Task: estimate the DFT (r2SCAN) result for dissolved Be in OsAl (Pm-3m) (rich limits set by the pure elements or spontaneous vacancies, ignoring other compounds) (remark: this method missed its lab check; this route is in doubt).
Answer: equilibrium Ea for Os-vacancy-assisted diffusion from the ground-state site, Os-rich 4.40 eV, activation energy for Al-vacancy-mediated diffusion at equilibrium under Os-rich conditions, referenced to the most stable site 5.94 eV, activation energy for Os-vacancy-mediated diffusion at equilibrium under Al-rich conditions, referenced to the most stable site 3.19 eV and equilibrium Ea for Al-vacancy-assisted diffusion from the ground-state site, Al-rich 8.28 eV